Simulation summary

- NaAgO (F$\bar{4}$3m), (1 1 0) slab, film thickness 4.0 Å: PBE electron affinity (EA) 4.08 eV
- marcasite-type ruthenium diarsenide, neutral ruthenium-site vacancy (VRu), 24 atoms per supercell: PBEsol0 computed HOMO-LUMO gap 0.806 eV
- CrFeCoSi (F$\bar{4}$3m), (1 1 0) slab, film thickness 4.0 Å: PBE total magnetic moment per atom 1.47 μB/atom
- Li$_{4}$PCl (R$\bar{3}$m), (11$\bar{2}$0) slab, film thickness 8.4 Å: PBE0@PBE electron affinity (EA) 2.01 eV